Calculated properties

r2SCAN predicts that SrY$_2$Mg [P4mm] has a formation energy of 0.0 eV/atom.
r2SCAN gives Sc2Cu2Ga [Immm] a formation energy of -0.4 eV/atom.